Computed values

alpha-NaFeO2 (R-3m), transition: Néel / HSE06 fit to orders, Monte Carlo / T_N from exchange constants fitted to HSE06 energies of spin configurations 62 K [observed: Néel temperature 11 K (α)]
Nb4FeSi (P4/mcc) / r²SCAN / ΔHf -0.26 eV atom⁻¹